AgAlSnS$_4$ in #95
functional: HSE06
computed direct gap E$_g$^dir: 1.84 eV
computed E$_{gap}$ with SO coupling: 1.81 eV

AgSbTe2 in R-3m
functional: r2SCAN
theoretical density: 7.09 g/cm^3
energy relative to competing phases: 20 meV per atom
cohesive energy E$_c$: 2.59 eV/atom
density of states at the Fermi level: 0.22 per eV per atom
observed: AgSbTe2 (Fm-3m): density = 7.12 g/cm³ (X-ray density)

Ta$_2$SiC (0001) surface in #194
functional: the study of adsorption in the RPA (on RPBE's orbitals and structures)
RPA energy of atop CO relative to its most stable non-atop site: 0.45 eV

CsGd2CuS4 in Cmcm
functional: r2SCAN
modulus of rigidity: 32 GPa
tensile modulus: 81 GPa